Computed values

We ran r2SCAN ΔSCF on r2SCAN+rVV10 geometries on a C atom (bonded to 3 H and C) of intact adsorbed Si(nPr)(OMe)3 on bare TiN(100) (coverage 0.56 per nm²) (remark: not checked against measurements) and found that its initial-state part of the C 1s shift (relative to C bonded to 3 H and C in gaseous Si(nPr)(OMe)3, after adding the adsorbate-free surface's work function) is 0.28 eV. We ran r2SCAN ΔSCF on r2SCAN+rVV10 geometries on a C atom (bonded to 3 H and C; one of 3 alike) of intact adsorbed (3-aminopropyl)triethoxysilane on adsorbate-free Mo (110) facet (surface concentration Γ = 0.65 nm⁻²) (remark: not checked against measurements) and found that its initial-state part of the C 1s shift (relative to C bonded to 3 H and C in gaseous APTES, after adding the adsorbate-free surface's work function) is 1.95 eV. We ran r2SCAN ΔSCF on r2SCAN+rVV10 geometries on a C atom (in C8H21N2Si; bonded to 3 H and C; one of 3 alike) of reacted SiH2(NEt2)2 (split into C8H21N2Si (on W) and H (on W)) on adsorbate-free W (110) facet (surface concentration Γ = 0.67 nm⁻²) (remark: not checked against measurements; other products may be lower) and found that its initial-state part of the C 1s shift (relative to C bonded to 3 H and C in gaseous SiH2(NEt2)2, after adding the adsorbate-free surface's work function) is 1.39 eV. When a C atom (bonded to 2 O and C) of intact adsorbed acetic acid on wurtzite ZnO(10-10) bearing 11.9 F per nm² after fluorination (surface concentration Γ = 0.75 nm⁻²) is calculated with r2SCAN ΔSCF on r2SCAN+rVV10 geometries (remark: not checked against measurements; the surface is metastable, as it has a lower form), the C 1s BE shift due to initial-state effects (ref. C bound to 2 O and C in AcOH vapour) is 2.04 eV.